Computed values

formula, case, functional, remark, result
the reaction H2* + Cl* → HCl* + H* on Ru(0001) precovered with 6.9 Cl per nm², 1.02 nm² cell, harmonic transition-state theory on r2SCAN+rVV10//rev-vdW-DF2, the same calculation in rev-vdW-DF2 missed its lab check on clean surfaces' barriers, "log10(k_f/s⁻¹) at 200 °C, per site at unit coverages -1.3; log10(k_f/s⁻¹) at 300 °C, per site at unit coverages 0.5; log10(k_f/s⁻¹) at 400 °C, per site at unit coverages 1.7"
surface step CHCHCHCHC* + O* → CCHCHCHC* + OH* on the (211) face of iridium, -, harmonic transition-state theory on rev-vdW-DF2, "this method missed its lab check on barriers; the barrier may be far too high, as the path may not begin at the reactant's lowest pose", "log10(k_f/s⁻¹) at 200 °C, per site at unit coverages -0.2; log10(k_f/s⁻¹) at 300 °C, per site at unit coverages 2.2; log10(k_f/s⁻¹) at 400 °C, per site at unit coverages 3.9; log10 of the backward rate constant in site⁻¹ s⁻¹ at 300 °C and unit coverages 1.8"
"conversion of surface-bound cyclo[CCH(O)CHCHCHCH] to cyclo[CCH(O)CCHCHCH] by O adatoms, with OH* as co-product, on Mo(111)", -, harmonic transition-state theory on rev-vdW-DF2, this method missed its lab check on barriers, "log10(k_f/s⁻¹) at 200 °C, per site at unit coverages -2.1; log10(k_f/s⁻¹) at 300 °C, per site at unit coverages 0.7; log10(k_f/s⁻¹) at 400 °C, per site at unit coverages 2.6; log10 of the backward rate constant in site⁻¹ s⁻¹ at 300 °C and unit coverages 4.3"
surface step CHC(O)CHC(C)O* + O* → CC(O)CHC(C)O* + OH* on the (211) face of rhodium, -, harmonic transition-state theory on r2SCAN+rVV10//rev-vdW-DF2, the same calculation in rev-vdW-DF2 missed its lab check on barriers; the slab's lower magnetic state isn't used, "log10(k_f/s⁻¹) at 200 °C, per site at unit coverages 0.7; log10(k_f/s⁻¹) at 300 °C, per site at unit coverages 2.8; log10(k_f/s⁻¹) at 400 °C, per site at unit coverages 4.3; log10 of the backward rate constant in site⁻¹ s⁻¹ at 300 °C and unit coverages -4.0"